r2SCAN run on La2O2Se (space group P63/mmc) finished: ab-plane effective electron mass = 0.88 m_0, m_e* along c = 1.1 m_0